Relaxed structures from a DFT study of gaseous Sb(SMe)3; name: tris(methanethiolato)antimony

They can include metastable forms and fragments. An ion may have rearranged or come apart. Learned potentials proposed many of the starting structures.

The neutral form of Sb(SMe)3 (3 C, 9 H, 3 S and 1 Sb atoms, singlet), relaxed in ωB97X-D3(BJ):
16
pbc="F F F"
Sb 0.918 0.855 0.349
C 1.016 1.266 -2.79
S 1.397 -0.171 -1.753
H 1.673 2.117 -2.562
H -0.036 1.566 -2.673
H 1.184 0.965 -3.833
C 0.584 -0.677 3.102
S 1.158 -1.237 1.476
H 0.625 -1.544 3.775
H 1.231 0.114 3.509
H -0.454 -0.318 3.048
C -1.885 -0.721 -0.375
S -1.471 0.942 0.202
H -1.546 -1.474 0.348
H -2.978 -0.767 -0.473
H -1.417 -0.917 -1.349

The cation of Sb(SMe)3 (3 C, 9 H, 3 S and 1 Sb atoms, charge +1, doublet), relaxed in ωB97X-D3(BJ):
16
pbc="F F F"
Sb 0.368 0.549 0.879
C 3.158 0.262 -0.836
S 1.626 -0.693 -0.794
H 3.756 0.042 0.059
H 2.95 1.339 -0.904
H 3.705 -0.052 -1.735
C -1.817 -0.791 2.774
S -1.407 -0.97 1.008
H -2.652 -1.483 2.944
H -0.979 -1.091 3.416
H -2.151 0.227 3.009
C -1.424 0.447 -2.005
S -0.061 1.433 -1.366
H -2.314 0.574 -1.375
H -1.617 0.82 -3.02
H -1.142 -0.613 -2.055

The anion of Sb(SMe)3 (3 C, 9 H, 3 S and 1 Sb atoms, charge -1, doublet), relaxed in ωB97X-D3(BJ):
16
pbc="F F F"
Sb 0.451 1 0.004
C 1.814 1.318 -2.991
S 2.278 0.175 -1.665
H 1.494 2.294 -2.586
H 0.989 0.918 -3.602
H 2.679 1.494 -3.649
C 0.485 -0.783 2.782
S 0.992 -1.108 1.077
H 0.589 -1.722 3.349
H 1.121 -0.014 3.247
H -0.562 -0.449 2.813
C -2.502 -0.742 0.195
S -1.987 0.86 0.862
H -1.821 -1.537 0.533
H -3.522 -0.972 0.54
H -2.499 -0.732 -0.907

The neutral form of Sb(SMe)2 (2 C, 6 H, 2 S and 1 Sb atoms, doublet), relaxed in ωB97X-D3(BJ):
11
pbc="F F F"
Sb -1.526 1.256 -1.283
C 1.48 -0.074 -1.249
S 0.804 1.57 -0.878
H 0.926 -0.847 -0.719
H 1.448 -0.27 -2.321
H 2.517 -0.074 -0.914
C -1.067 -0.266 1.596
S -1.834 -0.723 0.015
H -1.679 0.465 2.124
H -0.069 0.139 1.436
H -0.999 -1.177 2.192

The cation of Sb(SMe)2 (2 C, 6 H, 2 S and 1 Sb atoms, charge +1, singlet), relaxed in ωB97X-D3(BJ):
11
pbc="F F F"
Sb -0.951 -0.4 1.509
C 2.208 0.12 1.336
S 0.826 0.106 0.147
H 2.921 -0.639 1.018
H 1.883 -0.086 2.355
H 2.666 1.106 1.29
C -1.83 -0.008 -1.657
S -2.616 -0.396 -0.07
H -1.099 -0.772 -1.917
H -2.639 -0.01 -2.387
H -1.368 0.978 -1.623

The anion of Sb(SMe)2 (2 C, 6 H, 2 S and 1 Sb atoms, charge -1, singlet), relaxed in ωB97X-D3(BJ):
11
pbc="F F F"
Sb -1.077 1.09 -1.265
C 1.89 1.615 0.169
S 1.296 0.569 -1.191
H 1.719 2.669 -0.058
H 1.357 1.36 1.087
H 2.961 1.441 0.315
C -1.626 -1.882 0.141
S -1.7 -0.164 0.721
H -0.615 -2.109 -0.203
H -2.323 -2.038 -0.684
H -1.883 -2.552 0.969
